Formula & Case & Method & Result \\
\hline
gaseous B(allyl)Cl2⁺ & doublet, cation of: (allyl)dichloroborane & ωB97X-D3(BJ) & stockholder (Hirshfeld) charge on B 0.22 e; Hirshfeld fragment charge q(allyl) 0.66 e; Hirshfeld net atomic charge on each chlorine 0.06 e; Hirshfeld spin population on the B atom 0.08; Hirshfeld spin population on the allyl ligand 0.86; Hirshfeld atomic spin population of each Cl 0.04 \\
gaseous BMe2(NCO) & name: (isocyanato)dimethylborane & ωB97X-D3(BJ) & stockholder (Hirshfeld) charge on B 0.24 e; Hirshfeld charge q(CH3) of each methyl ligand -0.05 e; Hirshfeld charge on the isocyanato ligand -0.15 e \\